NASICON-type NaHf$_{2}$(AsO$_{4}$)$_{3}$, Al$_{Hf}$ defect
functional: r2SCAN with HSE06 band edges
remark: further charges may be stable
emission width at 300 K (electron capture at charge 0): 0.79 eV

LaLuO$_{3}$ (space group Pnma), Zr$_{Lu}$ defect
functional: r2SCAN with HSE06 band edges
remark: further charges may be stable
emission width at 300 K (hole capture at charge 0): 0.61 eV

Pb(OH)Cl (space group C2/m), N$_{O}$ defect
functional: r2SCAN+rVV10 with HSE06 band edges
emission width at 300 K (electron capture at charge 0): 0.49 eV

NaVO2F2 (space group P21), Mg on Na's site
functional: r2SCAN with HSE06 band edges
remark: further charges may be stable
emission width at 300 K (hole capture at charge 0): 0.67 eV

Li$_{2}$TaNbO$_{6}$ (space group R3), F$_{O}$ defect, site 9b at 0.05 0.34 0.78
functional: r2SCAN with HSE06 band edges
remark: further charges may be stable
emission width at 300 K (hole capture at charge 0): 0.64 eV

Li$_{8}$Ta$_{2}$O$_{9}$ (space group P$\bar{1}$), O$_{i}$ defect
functional: r2SCAN with HSE06 band edges
emission width at 300 K (electron capture at charge -1): 0.82 eV

polar orthorhombic HfO$_{2}$ (space group Pca2$_{1}$), Zr$_{Hf}$ defect
functional: r2SCAN with HSE06 band edges
remark: further charges may be stable
emission width at 300 K (hole capture at charge -4): 0.55 eV

ferroelectric LiNbO$_{3}$, H$_{i}$ defect
functional: DD-RSH-CAM
emission width at 300 K (hole capture at charge 0): 0.74 eV